Computed values

Within PBEsol, InGa$_4$AlAs$_6$ (Pmm2) (keeping the InGa$_4$AlP$_6$ lattice) is found to have a median optical transition energy of 4.269 eV.
HgTe (P3221) (-1.2% uniaxial strain along [0001]) was studied in PBEsol, where its median optical transition energy equals 2.194 eV, its strain energy per atom equals 0.478 meV per atom and its σ (uniaxial, tension positive) equals -0.420 GPa.
ScGa2AlN4 (Pmm2) was studied in MVS, where its median optical transition energy equals 7.558 eV.
Within Hartree-Fock, RbNaPo (P4/nmm) is found to have a median optical transition energy of 10.39 eV.
Within r2SCAN, columbite-type SnO$_2$ (-2.4% strain applied along the [001] axis) is found to have a median optical transition energy of 9.775 eV, a strain energy per atom of 5.494 meV per atom and a σ (uniaxial, tension positive) of -5.835 GPa.
Within rev-vdW-DF2, 2H-WTe$_2$ (+1.5% strain applied along the [11$\bar{2}$0] axis) is found to have a median optical transition energy of 3.225 eV, a strain energy per atom of 2.126 meV per atom and a σ (uniaxial, tension positive) of 1.775 GPa.
Within mBJ, Li8Se3SO16 (P2) is found to have a median optical transition energy of 13.99 eV.
CaHF (P4$_2$22) was studied in SCAN+rVV10, where its median optical transition energy equals 9.247 eV and its configurational energy (F$\bar{4}$3m ordering taken as zero) equals -8.531 meV per atom.
Within PBEsol, KSbN$_2$ (Fd$\bar{3}$m) is found to have a median optical transition energy of 3.692 eV.
chalcopyrite MgGeP$_2$ was studied in r2SCAN, where its median optical transition energy equals 4.699 eV.
Within r2SCAN, B$_4$P$_2$AsSb (P3m1) is found to have a median optical transition energy of 5.825 eV.
Ge2Bi2S5 (P-3m1) (+1.2% biaxial strain in the (0001) plane) was studied in r2SCAN+rVV10, where its median optical transition energy equals 2.895 eV, its strain energy per atom equals 2.178 meV per atom and its direction-averaged in-plane stress σ$_{ip}$ (positive for tension) equals 1.326 GPa.
LuScC$_3$N$_6$ (R3) was studied in LAK, where its median optical transition energy equals 6.938 eV.
Within PBEsol, SrPbGeSe4 (Ama2) is found to have a median optical transition energy of 3.779 eV.
Within PBEsol, Bi2Se3 (P-421c) is found to have a median optical transition energy of 2.454 eV.
Within r2SCAN, Ag$_3$GeF$_7$ (R3m) (keeping the Ag$_3$TiF$_7$ lattice) is found to have a median optical transition energy of 9.633 eV.
HfO2 (Pa-3) was studied in MS2, where its median optical transition energy equals 8.698 eV.
Within PBEsol, K$_2$RbAsF$_6$ (Fm$\bar{3}$m) is found to have a median optical transition energy of 9.473 eV.
Within r2SCAN, AuBi$_2$S$_3$F (P2$_1$/m) is found to have a median optical transition energy of 2.727 eV.
Ga$_7$P$_2$As$_3$Sb$_2$ (Cm) was studied in PBEsol, where its median optical transition energy equals 3.522 eV.
Within PBEsol, Mg$_2$AsN$_3$ (Cmc2$_1$) (+1.12% shear deformation between [100] and [001]) is found to have a median optical transition energy of 7.494 eV, a strain energy per atom of 0.370 meV per atom and a shear stress τ of 0.876 GPa.
CsKO$_8$BrCl (R3m) was studied in r2SCAN, where its median optical transition energy equals 11.88 eV.
Within BEEF-vdW, body-centered cubic Ag$_3$PO$_4$ ((001) biaxial strain, ε = +2.25%) is found to have a median optical transition energy of 6.878 eV, a strain energy per atom of 3.156 meV per atom and a direction-averaged in-plane stress σ$_{ip}$ (positive for tension) of 1.662 GPa.
Within G0W0+BSE, hexagonal SrNiO$_3$ is found to have a median optical transition energy of 6.213 eV.
Within TASK, Cu3AgZn2Si2Te8 (C2) is found to have a median optical transition energy of 4.606 eV.
Within MS-PBEl, reidite (ZrSiO$_4$) (I4$_1$/a) is found to have a median optical transition energy of 9.461 eV.
GeF$_4$ (I$\bar{4}$3m) (external pressure of 1 GPa) was studied in HSE06+BSE, where its median optical transition energy equals 13.03 eV.
Al$_6$NP$_4$As (P3m1) (external pressure of 2 GPa) was studied in MS1, where its median optical transition energy equals 5.589 eV.
Within HSE06, NaCd$_2$InS$_4$ (Amm2) is found to have a median optical transition energy of 6.615 eV.
K$_2$Li$_4$SbAs (Pmm2) was studied in SCAN, where its median optical transition energy equals 3.951 eV.
Ba$_2$LaAcO$_4$Cl$_2$ (Amm2) was studied in PBEsol, where its median optical transition energy equals 8.093 eV.
LiCuPb$_2$Cl$_6$ (R3) was studied in PBEsol, where its median optical transition energy equals 6.218 eV.